DFT results

crystal	system	theory	remark	result
amorphous indium gallium oxide with an atomic In:Ga ratio of 3:1	In atom (neighbours O at 2.07, 2.11, 2.15, 2.18, 2.26 and 2.40 Å; nearest metal In at 3.16 Å; 3.19 Å from the defect) at interstitial H (charge +1; as a hydroxyl; nearest metals In at 2.5 Å, In at 2.7 Å, In at 2.9 Å, In at 3.2 Å and In at 3.3 Å)	r2SCAN	such values missed their lab check, which had only other elements; a learned potential made the glass	nuclear quadrupole interaction constant C_Q(¹¹⁵In) 195 MHz; asymmetry parameter η of the electric field gradient tensor 0.73
amorphous In-Ga-Zn-O (In:Ga:Zn = 1:2:1)	In atom (bonded to 6 O at 2.08 to 2.48 Å), pristine, quenched model 6	LAK on r2SCAN geometries	such values missed their lab check, which had only other elements; a learned potential made the glass	nuclear quadrupole interaction constant C_Q(¹¹⁵In) -247 MHz
amorphous indium zinc oxide with an atomic In:Zn ratio of 1:3	In atom (bonded to 4 O; 3.94 Å from the defect) at an O vacancy holding one H (charge +1; as H on metal; the missing O was bonded to 1 In and 3 Zn; nearest metals Zn at 1.8 Å, Zn at 2.0 Å, In at 2.4 Å, Zn at 2.5 Å and Zn at 3.0 Å)	r2SCAN	such values missed their lab check, which had only other elements; a learned potential made the glass	nuclear quadrupole interaction constant C_Q(¹¹⁵In) -184 MHz; asymmetry parameter η of the electric field gradient tensor 0.79
amorphous In-Ga-Zn-O (In:Ga:Zn = 10:1:1)	In atom (bonded to 6 O at 2.11 to 2.34 Å), pristine, quenched model 7	LAK on r2SCAN geometries	such values missed their lab check, which had only other elements; a learned potential made the glass	nuclear quadrupole interaction constant C_Q(¹¹⁵In) 226 MHz
amorphous In-Ga-Zn oxide (In:Ga:Zn = 4:1:1)	In atom (bonded to 6 O; 3.99 Å from the defect) at interstitial H (charge -1; as a hydroxyl; nearest metals Ga at 2.4 Å, In at 2.7 Å, In at 2.7 Å, In at 2.9 Å and In at 3.1 Å)	HSE06 on r2SCAN geometries	such values missed their lab check, which had only other elements; a learned potential made the glass; metals trap two of the electrons, and in HSE06 such forms are almost never as stable as charge +1; includes a lasting rearrangement of the glass	nuclear quadrupole interaction constant C_Q(¹¹⁵In) 190 MHz
amorphous indium zinc oxide with an atomic In:Zn ratio of 1:1	In atom (bonded to 5 O at 2.04 to 2.33 Å), pristine, quenched model 7	r2SCAN with semicore states	such values missed their lab check, which had only other elements; a learned potential made the glass	nuclear quadrupole interaction constant C_Q(¹¹⁵In) 234 MHz
amorphous In-Ga-Zn-O (In:Ga:Zn = 3:1:2)	In atom (bonded to 6 O; 3.92 Å from the defect) at an O vacancy holding two H (charge 0; as two H on metals; the missing O was bonded to 2 In, 1 Ga and 1 Zn; nearest metals In at 2.0 Å, In at 2.2 Å, Ga at 2.3 Å, Zn at 2.8 Å and Ga at 3.3 Å)	HSE06 on r2SCAN geometries	such values missed their lab check, which had only other elements; a learned potential made the glass; includes a lasting rearrangement of the glass	nuclear quadrupole interaction constant C_Q(¹¹⁵In) 269 MHz
amorphous indium gallium oxide with an atomic In:Ga ratio of 2:1	In atom (bonded to 5 O; to 6 O without the defect; 2.56 Å from the defect) at an O vacancy holding one H (charge +1; as H on metal; the missing O was bonded to 4 In; nearest metals In at 2.2 Å, In at 2.2 Å, In at 2.5 Å, In at 2.6 Å and Ga at 3.6 Å)	LAK on r2SCAN geometries	such values missed their lab check, which had only other elements; a learned potential made the glass	nuclear quadrupole interaction constant C_Q(¹¹⁵In) 323 MHz
amorphous indium gallium oxide with an atomic In:Ga ratio of 1:2	In atom (bonded to 5 O at 2.06 to 2.16 Å), pristine, quenched model 8	r2SCAN with semicore states	such values missed their lab check, which had only other elements; a learned potential made the glass	nuclear quadrupole interaction constant C_Q(¹¹⁵In) 146 MHz
amorphous indium zinc oxide with an atomic In:Zn ratio of 5:1	In atom (bonded to 5 O; 2.71 Å from the defect) at an O vacancy (charge +2; the missing O was bonded to 3 In; nearest metals In at 2.1 Å, In at 2.1 Å, In at 2.7 Å, Zn at 3.0 Å and In at 3.8 Å)	r2SCAN	such values missed their lab check, which had only other elements; a learned potential made the glass	nuclear quadrupole interaction constant C_Q(¹¹⁵In) -318 MHz; asymmetry parameter η of the electric field gradient tensor 0.84
amorphous indium zinc oxide with an atomic In:Zn ratio of 1:5	In atom (bonded to 5 O at 2.02 to 2.25 Å), pristine, quenched model 3	r2SCAN with semicore states	such values missed their lab check, which had only other elements; a learned potential made the glass	nuclear quadrupole interaction constant C_Q(¹¹⁵In) -188 MHz
amorphous indium gallium oxide with an atomic In:Ga ratio of 1:1	In atom (bonded to 5 O; 3.23 Å from the defect) at an O vacancy (charge 0; the missing O was bonded to 3 In and 1 Ga; nearest metals Ga at 1.6 Å, In at 2.1 Å, In at 2.3 Å, In at 2.6 Å and In at 3.2 Å)	r2SCAN	such values missed their lab check, which had only other elements; a learned potential made the glass	nuclear quadrupole interaction constant C_Q(¹¹⁵In) 192 MHz; asymmetry parameter η of the electric field gradient tensor 0.47
amorphous In-Ga-Zn-O (In:Ga:Zn = 2:1:2)	In atom (bonded to 5 O; to 6 O without the defect; 3.82 Å from the defect) at an O vacancy holding two H (charge +2; as one H on metal and a hydroxyl; the missing O was bonded to 3 In and 1 Zn; nearest metals Zn at 1.9 Å, In at 2.1 Å, In at 2.2 Å, Ga at 3.7 Å and In at 3.8 Å)	HSE06 on r2SCAN geometries	such values missed their lab check, which had only other elements; a learned potential made the glass; the sign means little, as η is near 1	nuclear quadrupole interaction constant C_Q(¹¹⁵In) -357 MHz
amorphous In₂O₃	In atom (bonded to 6 O; 3.39 Å from the defect) at an O vacancy with one H 3.3 Å away (charge -1; as H on metal; the missing O was bonded to 3 In; the metals nearest to the vacant site are In at 1.4 Å, In at 1.9 Å, In at 2.3 Å, In at 3.1 Å and In at 3.8 Å)	LAK on r2SCAN geometries	such values missed their lab check, which had only other elements; a learned potential made the glass; metals trap two of the electrons, and in HSE06 such forms are almost never as stable as charge +1	nuclear quadrupole interaction constant C_Q(¹¹⁵In) 271 MHz
amorphous In-Ga-Zn-O (In:Ga:Zn = 3:2:1)	In atom (bonded to 5 O; 3.57 Å from the defect) at interstitial H (charge -1; as a hydroxyl; nearest metals Zn at 2.2 Å, Zn at 2.4 Å, Zn at 2.5 Å, In at 3.0 Å and In at 3.1 Å)	r2SCAN	such values missed their lab check, which had only other elements; a learned potential made the glass; the structure isn't a minimum in HSE06; it may ionize in a larger cell; metals trap two of the electrons, and in HSE06 such forms are almost never as stable as charge +1	nuclear quadrupole interaction constant C_Q(¹¹⁵In) -117 MHz; asymmetry parameter η of the electric field gradient tensor 0.82
amorphous In-Ga-Zn-O (In:Ga:Zn = 3:1:1)	In atom (bonded to 4 O; to 5 O without the defect; 2.50 Å from the defect) at an O vacancy (charge +2; the missing O was bonded to 4 In; nearest metals In at 2.2 Å, In at 2.5 Å, In at 2.6 Å, In at 2.7 Å and In at 3.1 Å)	HSE06 on r2SCAN geometries	such values missed their lab check, which had only other elements; a learned potential made the glass	nuclear quadrupole interaction constant C_Q(¹¹⁵In) 331 MHz
low-density non-crystalline InGaZnO₄ (mass density 5.24 g/cm³)	In atom (bonded to 5 O; 3.59 Å from the defect) at an O vacancy holding one H (charge -1; as H on metal; the missing O was bonded to 1 In, 1 Ga and 1 Zn; nearest metals Ga at 1.5 Å, Zn at 1.7 Å, In at 2.3 Å, Zn at 3.0 Å and Zn at 3.3 Å)	LAK on r2SCAN geometries	such values missed their lab check, which had only other elements; a learned potential made the glass; it may ionize in a larger cell; metals trap two of the electrons, and in HSE06 such forms are almost never as stable as charge +1; the sign means little, as η is near 1	nuclear quadrupole interaction constant C_Q(¹¹⁵In) -189 MHz
amorphous indium zinc oxide with an atomic In:Zn ratio of 2:1	In atom (bonded to 5 O at 2.03 to 2.24 Å), pristine, quenched model 6	r2SCAN with semicore states	such values missed their lab check, which had only other elements; a learned potential made the glass	nuclear quadrupole interaction constant C_Q(¹¹⁵In) -291 MHz
amorphous In-Ga-Zn-O (In:Ga:Zn = 2:3:1)	In atom (bonded to 5 O; 3.41 Å from the defect) at an O vacancy holding one H (charge +1; as H on metal; the missing O was bonded to 2 In and 2 Ga; nearest metals Ga at 1.9 Å, Ga at 2.4 Å, In at 2.4 Å, In at 2.8 Å and In at 3.4 Å)	r2SCAN	such values missed their lab check, which had only other elements; a learned potential made the glass	nuclear quadrupole interaction constant C_Q(¹¹⁵In) 304 MHz; asymmetry parameter η of the electric field gradient tensor 0.54
amorphous In-Ga-Zn-O (In:Ga:Zn = 4:2:3)	In atom (bonded to 6 O; 2.72 Å from the defect) at an O vacancy with one H 3.4 Å away (charge -1; as H on metal; the missing O was bonded to 1 In, 1 Ga and 2 Zn; the metals nearest to the vacant site are In at 1.4 Å, In at 2.1 Å, In at 2.1 Å, Zn at 3.0 Å and Ga at 3.4 Å)	LAK on r2SCAN geometries	such values missed their lab check, which had only other elements; a learned potential made the glass; metals trap two of the electrons, and in HSE06 such forms are almost never as stable as charge +1; the sign means little, as η is near 1	nuclear quadrupole interaction constant C_Q(¹¹⁵In) -139 MHz
amorphous In-Ga-Zn oxide (In:Ga:Zn = 1:4:1)	In atom (bonded to 6 O at 2.05 to 2.40 Å), defect-free, quenched sample 5	r2SCAN with semicore states	such values missed their lab check, which had only other elements; a learned potential made the glass	nuclear quadrupole interaction constant C_Q(¹¹⁵In) -299 MHz